Simulation summary

Compound; Space group; System; Method; Remark; Energy relative to the P-3m1 order with 0% unlike pairs [meV/atom]
ScTiPbN; P63mc; -; r²SCAN; doubtful; 14.61
TiNbAlC; P-3m1; P-3m1-type order, 17% pairs of dissimilar atoms; WC; doubtful: it includes the strain energy of another functional's geometry; -9.026